Simulation summary

Within HISS, Pt2Cu2AsPS4 (Cm) is found to have an energy of mixing from PtCuPS2 and PtCuAsS2 in the Cmc21 structure of 4.810 meV/atom.